Simulation summary

GGA-PBE gives MnFePtNi (Pmmm) a total DOS at the Fermi energy of 1.165 states/eV per atom, an average Fermi velocity of 2.970 10⁵ m/s, a spin polarization near the Fermi level of -51.50 % and a largest single-site spin moment (m_max) of 3.370 μB.
GGA-PBEsol predicts that Bi7Br3 (C2/m) (at a pressure of 2 GPa) has a total DOS at the Fermi energy of 0.500 states/eV per atom.
PBE+D3 gives Ag5As (R32) ((0001) in-plane biaxial strain of +1.6%) a total DOS at the Fermi energy of 0.191 states/eV per atom.
GGA-PBE gives ScHfZr3AlN2 (P3m1) a total DOS at the Fermi energy of 0.569 states/eV per atom.
vdW-DF-cx gives WMo (Cmmm) a total DOS at the Fermi energy of 0.525 states/eV per atom and an average Fermi velocity of 8.161 10⁵ m/s.
LDA predicts that titanium digermanide (Immm) (in the TiSi2 lattice) has a total DOS at the Fermi energy of 0.453 states/eV per atom and an average Fermi velocity of 6.472 10⁵ m/s.
r²SCAN predicts that RuNiGe2 (P21) (at a pressure of 12 GPa) has a total DOS at the Fermi energy of 0.128 states/eV per atom.
LDA predicts that Ni6CSn2 (P-62m) has a total DOS at the Fermi energy of 0.303 states/eV per atom.